According to ωB97X-D3(BJ), the first-order saddle point for AlH(CH3)2 + (CH3)2NNH2 -> AlH(CH3N(CH3)NH)(CH3) + CH4 in the gas phase (protolysis step) (singlet pathway) has a breaking Al–C bond length of 2.16 Å, a breaking-bond Al-C MBO of 0.59, a breaking H–N bond length of 1.34 Å, a breaking-bond H-N MBO of 0.37, an interatomic distance R(Al-N) of the incipient bond of 1.93 Å and a Mayer bond order of the developing aluminum–nitrogen bond of 0.67.
At the ωB97X-D3(BJ) level, the reactant complex of the gas-phase ligand exchange TaCp(CO)4 + AlH3 → TaH(CO)4 + AlH2Cp (spin multiplicity 1) shows a distance between the Al and C atoms that become bonded in the reaction of 4.20 Å and a MBO(Al–C) for the bond formed during the reaction of 0.00.
According to ωB97X-D3(BJ), an intermediate of the gas-phase ligand exchange AlH(C2H5)2 + AlH3 → AlH2(C2H5) + AlH2(C2H5) (2S+1 = 1, both reactant-side and product-side bonds present) has a length of the Al–C bond that is cleaved in the reaction of 2.15 Å, an Al-C Mayer bond order (bond broken by the reaction) of 0.55, a length of the Al–H bond that is cleaved in the reaction of 1.72 Å, an Al-H Mayer bond order (bond broken by the reaction) of 0.48, a distance between the Al and H atoms that become bonded in the reaction of 1.74 Å and a MBO(Al–H) for the bond formed during the reaction of 0.45.
According to ωB97X-D3(BJ), the transition state of the gas-phase ligand exchange NiCp(NO) + Al(CH3)3 → Ni(CH3)(NO) + Al(CH3)2Cp (singlet path, step 1 of 2) (remark: spin-contaminated) has a distance between the Al and C atoms that become bonded in the reaction of 2.70 Å and a MBO(Al–C) for the bond formed during the reaction of 0.21.
According to ωB97X-D3(BJ), the transition state of the gas-phase ligand exchange NbH3Cp2 + Al(CH3)3 → NbH3(CH3)Cp + Al(CH3)2Cp (singlet pathway, elementary step 1 of 2) has a distance between the Al and C atoms that become bonded in the reaction of 2.35 Å and a MBO(Al–C) for the bond formed during the reaction of 0.43.
At the ωB97X-D3(BJ) level, the gas-phase ligand exchange Mo(CH2CHCH2)Cp(CO)2 + Al(CH3)3 → Mo(CH3)Cp(CO)2 + Al(CH2CHCH2)(CH3)2 shows a new Al–C bond length in the second product of 2.00 Å, a Mayer bond order of the new Al-C bond in the second product of 1.48 and a Hirshfeld charge on Al in the second product of 0.49 e.
According to ωB97X-D3(BJ), the reactant complex of the gas-phase ligand exchange Ru(CH3)Cp(CO)2 + Al(CH3)3 → Ru(CH3)2(CO)2 + Al(CH3)2Cp (spin multiplicity 1) has a distance between the Al and C atoms that become bonded in the reaction of 3.18 Å and a MBO(Al–C) for the bond formed during the reaction of 0.04.
According to ωB97X-D3(BJ), the gas-phase formation of Al(SiCl3)(CH3)Cl and SiCl3CH3 from Al(CH3)2Cl and Si2Cl6 by silylation has an Al–C bond distance (reacting bond, first reactant) of 1.94 Å, an Al-C Mayer BO (reacting bond, reactant 1) of 1.10, a q(Al) (Hirshfeld, reactant 1) of 0.58 e, a reacting Si–Si bond distance in reactant 2 of 2.31 Å, a MBO(Si–Si) for the reacting bond in the second reactant of 0.90 and a Hirshfeld charge of the reacting Si atom in the second reactant of 0.24 e.
According to ωB97X-D3(BJ), the transition state of the gas-phase ligand exchange MoH2(EtCp)2 + AlH3 → MoH3(EtCp) + AlH2(EtCp) (singlet pathway, elementary step 1 of 2) has a distance between the Al and C atoms that become bonded in the reaction of 2.30 Å and a MBO(Al–C) for the bond formed during the reaction of 0.48.
According to ωB97X-D3(BJ), the reactant complex of the gas-phase ligand exchange AlH(CH3)2 + SiCl(CH3)3 → AlH(CH3)Cl + Si(CH3)4 (singlet) has a length of the Al–C bond that is cleaved in the reaction of 1.96 Å, an Al-C Mayer bond order (bond broken by the reaction) of 1.06, a length of the Si–Cl bond that is cleaved in the reaction of 2.13 Å, a Si-Cl Mayer bond order (bond broken by the reaction) of 0.89, a distance between the Al and Cl atoms that become bonded in the reaction of 2.53 Å and a MBO(Al–Cl) for the bond formed during the reaction of 0.33.